Computed values

- CuSe4S2Br2 (P-1, No. 2): r2SCAN+rVV10 formation energy from the elements -0.11 eV atom⁻¹
- Li3Ce3PaS8 (lithium cerium protactinium sulfide) (R-3m, No. 166): r2SCAN meta-GGA formation energy from the elements -2.02 eV atom⁻¹
- Cs2BaP2O6 (R-3m, No. 166): r2SCAN meta-GGA formation energy from the elements -2.61 eV atom⁻¹
- Al2TiCl8 (aluminum titanium chloride) (P21/c, No. 14): r2SCAN+U+rVV10 formation energy from the elements -1.78 eV atom⁻¹
- C11H10MoNO4Pt (P-1, No. 2): r2SCAN+rVV10 formation energy from the elements -0.26 eV atom⁻¹
- intermetallic TiNbMo6 (Amm2, No. 38): r2SCAN meta-GGA formation energy from the elements -0.10 eV atom⁻¹
- intermetallic Ba3Sr7Ca2 (P2/m, No. 10): r2SCAN meta-GGA formation energy from the elements 0.05 eV atom⁻¹
- TaRh2Te6 (tantalum rhodium telluride) (C2/m, No. 12): r2SCAN+rVV10 formation energy from the elements -0.40 eV atom⁻¹
- Na3PO2S2 (Pbca, No. 61): r2SCAN meta-GGA formation energy from the elements -1.74 eV atom⁻¹
- La3Ru2Sn2 (Immm): r2SCAN meta-GGA formation energy from the elements -0.56 eV atom⁻¹
- intermetallic Mg5InGa (C2/c, No. 15): r2SCAN meta-GGA formation energy from the elements -0.04 eV atom⁻¹
- LiBiW2O8 (P2/c): r2SCAN meta-GGA formation energy from the elements -2.17 eV atom⁻¹
- CaZrSb (calcium zirconium antimonide) (I4/mmm, No. 139): r2SCAN+rVV10 formation energy from the elements -0.88 eV atom⁻¹
- SrAg3In3 (Pmmn): r2SCAN meta-GGA formation energy from the elements -0.29 eV atom⁻¹
- intermetallic BaMgZn3 (P42/mmc, No. 131): r2SCAN meta-GGA formation energy from the elements -0.15 eV atom⁻¹
- Li2Ag2HgF6 (lithium silver mercury fluoride) (C2/m, No. 12): r2SCAN meta-GGA formation energy from the elements -1.95 eV atom⁻¹
- Y4RhCu2Zn (R-3m): r2SCAN meta-GGA formation energy from the elements -0.44 eV atom⁻¹
- Li2NpSn3Se6 (C2/m): r2SCAN+rVV10 formation energy from the elements -0.96 eV atom⁻¹
- C13H10BrClN2PdS (P-1): r2SCAN+rVV10 formation energy from the elements 0.02 eV atom⁻¹
- MgHgNpI6 (magnesium mercury neptunium iodide) (P312, No. 149): r2SCAN+rVV10 formation energy from the elements -0.95 eV atom⁻¹
- intermetallic ScRhAuZn (F-43m, No. 216): r2SCAN meta-GGA formation energy from the elements -0.66 eV atom⁻¹
- Ta2NbFe8Ga (P3m1): r2SCAN meta-GGA formation energy from the elements -0.05 eV atom⁻¹
- Ca3Ag4In7 (C2/m): r2SCAN meta-GGA formation energy from the elements -0.36 eV atom⁻¹
- CsKGeSe3 (C2/m, No. 12): r2SCAN+rVV10 formation energy from the elements -1.04 eV atom⁻¹
- intermetallic Ca2Ir2ZnIn3 (Cm, No. 8): r2SCAN meta-GGA formation energy from the elements -0.50 eV atom⁻¹
- NbZn4 (Imma): r2SCAN meta-GGA formation energy from the elements -0.10 eV atom⁻¹
- La4FeRu3As4O4 (P-4m2): r2SCAN meta-GGA formation energy from the elements -2.05 eV atom⁻¹
- Ni3Sb2S2 (C2/m): r2SCAN meta-GGA formation energy from the elements -0.33 eV atom⁻¹
- BaCdGeS4 (Fdd2, No. 43): r2SCAN+rVV10 formation energy from the elements -1.21 eV atom⁻¹
- Y6Si2Te3Se (C2/m): r2SCAN+rVV10 formation energy from the elements -1.53 eV atom⁻¹
- intermetallic Y5RuIr2 (Pbam, No. 55): r2SCAN meta-GGA formation energy from the elements -0.59 eV atom⁻¹
- intermetallic Hf5ZrZn6 (Immm, No. 71): r2SCAN meta-GGA formation energy from the elements -0.25 eV atom⁻¹